Computed values

transition-state theory on rev-vdW-DF2//r2SCAN+rVV10 gives the reaction MoCl5 → MoCl4* + Cl* at a full inhibitor layer of acetylacetone (enol) (bound by Hacac → C5H7O2* + ½ H2; 2.5 per nm²), less one molecule per cell, on bare ruthenium(0001) (at a gas pressure of 10 Pa, in a 1.57 nm² simulation cell) (remark: not checked against measurements; its electronic state is in doubt; with estimated vibrations) a log10 of the reverse rate constant in s⁻¹ (400 °C) of 8.5 and a log10 of the reaction probability per collision (400 °C) of 0.0. ωB97M-V/SMD//B3LYP-D4 predicts that the aqueous cleavage of the Ge-Ge bond of GeH(SiH3)2-GeH3 (a cluster model of SiGe) by F⁻ (3 further explicit waters, etchant at 1 mol/L, direct path with no adduct) (remark: this method missed its lab check; the change with temperature is unreliable; ωB97M-V's barriers for Ge and SiGe are far above those from measured etch rates) has a Gibbs energy barrier at 80 °C (largest rise from the reactants or any minimum reached first) of 173.7 kJ/mol and a log10 of the Eyring rate per bond in s⁻¹ (80 °C, 1 mol/L of etchant) of -12.8. transition-state theory on optB88-vdW//r2SCAN+rVV10 gives MoCl5 adsorbed on a full inhibitor layer of benzotriazole (bound by benzotriazole + NH2* → C6H4N3* + NH3; 3.4 per nm²) on amorphous Si₃N₄ with surface densities of 4.3 NH₂ and 4.3 NH per nm² (1.16 nm² supercell) (remark: not checked against measurements; one patch of a glass that a learned potential made; the slab has a lower form; with estimated vibrations) a Arrhenius activation energy of molecular desorption (400 °C) of 0.78 eV, a log10 of the rate constant of molecular desorption in s⁻¹ (250 °C) of 9.0, a log10 of the rate constant of molecular desorption in s⁻¹ (400 °C) of 10.7 and a log10 of the rate constant of molecular desorption in s⁻¹ (550 °C) of 11.8. DD-PBE0 predicts that the F-for-O substitution in amorphous In-Ga oxide with 3 In to every 1 Ga (remark: a learned potential made the glass; not checked against measurements; the sites that gave a value needn't be typical) has a standard deviation over sites of the reaction energy of filling the O vacancy (from ½F2, charge 0 when empty and +1 when filled, Fermi level at the conduction band minimum) of 0.36 eV. HSE06 on r2SCAN geometries (VASP) predicts that Sc on In's site at the intrinsic stacking fault on (111) in InSb (F-43m) (charge 0, relative to its site in the bulk) (remark: not checked against measurements) has a site energy (0.5 Å from the fault's middle towards the cation face, in hexagonal stacking) of -0.062 eV and a site energy (3.3 Å from the fault's middle towards the anion face, in hexagonal stacking) of -0.045 eV. DFT (PBEsol) predicts that the ledge along [001] on the (110)-oriented surface of RuAl (ruthenium monoaluminide) (Pm3̄m) (unreconstructed single-layer step, vicinal (320) surface, terrace width 10.5 Å, most stable edge termination in PBEsol at mid-range chemical potentials, lowest-coordinated atom 8-fold Al, excess of 0.5 Al atoms per period relative to bulk plus terraces) (remark: the same calculation in r2SCAN+rVV10 missed its lab check; the unreconstructed terrace may be unstable against steps) has a step formation energy per period (chemical potentials midway between the pure elements' limits) of -313 meV, a step formation energy per length (chemical potentials midway between the pure elements' limits) of -105.0 meV/Å, a step formation energy per period (Ru-rich, at pure Ru's chemical potential) of -6 meV and a step formation energy per period (Al-rich, at pure Al's chemical potential) of -620 meV. r2SCAN+rVV10 predicts that the reaction SiH2Cl2(g) → SiH2Cl* + Cl* (dissociative adsorption) at the two atoms of one dimer (bare Si and bare Si) on otherwise H-covered Si(001)-2×1, with one Ge atom just under the site (2.36 nm² cell) has a Si-Si distance at the transition state (a bond that the reaction forms) of 3.03 Å, a Cl-Si distance at the transition state (a bond that the reaction forms) of 2.39 Å, a Si-Cl distance at the transition state (a bond that the reaction breaks) of 2.17 Å and a lower bound on the transition state's imaginary frequency of 59 cm-1. HSE06-D3//r2SCAN+rVV10 gives atomic N adsorbed on amorphous SiO2 with 4.1 OH per nm² (coverage 0.69 per nm²) (remark: the same calculation in r2SCAN+rVV10 missed its lab check; one small patch, and a learned potential made the glass; the surface is metastable, as it has a lower form; a bond of the surface opens) an adsorption energy (negative if bound) of -1.22 eV and an adsorption energy (against half a free N2 molecule) of 3.68 eV. DD-PBE0 on HSE06 geometries gives the (F_O–N_O) defect complex in monoclinic hafnium dioxide (charge +1, spin 1/2, on the O site with 3 Hf at a mean 2.08 Å and the O site with 3 Hf at a mean 2.08 Å, about C1 symmetry, nucleus: Hf with 5 O at 2.06 to 2.19 Å, 1 N at 2.10 Å and 1 F at 2.17 Å, 2.1 Å from the atom with the most spin) (remark: this charge is never the stable one) a net spin on the atom (in its Voronoi cell) of 0.012 electrons. optB86b-vdW on r2SCAN geometries predicts that Au_Al in CuAl₂ (copper dialuminide) (I4/mcm) (remark: not checked against measurements) has a solution energy (against bulk Au and bulk Al) of 0.10 eV. r2SCAN on r2SCAN+rVV10 geometries predicts that an F atom (bonded to 3 Cu of the surface; one of 2 alike) of reacted NF3 (split into FN (on Cu) and 2 × F (on Cu)) on clean (111) surface of copper (coverage = 1.14/nm2) (remark: other products may be lower) has a Bader charge of F (ground state) of -0.70 e, a Bader charge of F (with the core hole, counting its charge) of -0.06 e, an adsorbate's gain of Bader electrons with the core hole (which overstates the charge transfer) of 0.40 and a range of the initial-state F 1s shifts over the like atoms (highest less lowest) of 0.12 eV. BEEF-vdW on rescaled rev-vdW-DF2 geometries gives Ru in place of one Si atom 4.2 Å below the Ru/Si-terminated CsCl-type RuSi(110) surface (remark: the same calculation in rev-vdW-DF2 missed its lab check on pure metals) a substitution energy (Ru taken from solid Ru, Si returned to solid Si) of 2.83 eV. RPBE-D3//r2SCAN+rVV10 gives Ti(OiPr)4 adsorbed on bare β-Ga2O3(010) (adsorbed without dissociation, 0.49/nm²) (remark: not checked against measurements; the surface is metastable, as it has a lower form) an adsorption energy (negative if bound) of -3.65 eV. r2SCAN-D4//ωB97X-D3(BJ) predicts that the gas-phase dissociation EtC≡CEt → CH3CH2CCCH2CH2 + H (parent molecule: 3-hexyne) (remark: not checked against measurements) has a bond dissociation energy at 0 K of 4.10 eV. optB88-vdW//r2SCAN+rVV10 predicts that the reaction TiCl4 → TiCl2* + Cl* + Cl* (in which further bonds part too) on bare molybdenum(110) (1.12 nm² supercell) (remark: not checked against measurements; other bonds change too) has a reaction energy (from the separated reactants to the adsorbed products) of -3.68 eV. DFT (PBEsol) gives randomly placed S atoms on N sites in HfN (Fm-3m) (12.0 per 100 lattice sites, or 24% of the N sites) a shortest distance from S to the nearest S of 2.96 Å, a shortest distance from S to the nearest N of 3.08 Å, a shortest distance from S to the nearest Hf of 2.34 Å, a shortest distance from N to the nearest N of 3.06 Å, a shortest distance from N to the nearest Hf of 2.09 Å and a shortest distance from Hf to the nearest Hf of 2.80 Å.